With PBEsol, we obtain for MgAl2HfO6 [No. 146] (remark: without LO-TO splitting) a highest zone-center phonon of 699 cm-1.